Calculated properties

formula & symmetry & case & functional & remark & result \\
\hline
C14 WBe$_{2}$ & - & neutral W antisite on the Be site (site 2 of 2), 36-atom cell, Be-rich & DFT-HSE06 & doubtful: it includes the strain energy of another functional's geometry & defect formation energy 5.0 eV \\
Pb$_{6}$S$_{5}$Te & P2/m & (110)-oriented surface, 3.7 Å film & DFT (LDA) & - & electron affinity χ 4.1 eV \\
Rb4AlIn3Bi4H4 & P3m1 & - & DFT-r2SCAN & - & hole conductivity effective mass (directional harmonic mean) 0.067 m0; mixing energy relative to RbInBiH and RbAlBiH in the P3m1 structure 1.278 meV per atom \\
Cu$_{4}$Sr$_{4}$Sb$_{3}$As & I4mm & - & SevenNet-l3i5 (machine-learned potential) & - & isotropic aggregate V$_{S}$ 1.695 km/s; Debye temperature from elastic wave velocities 191.2 K \\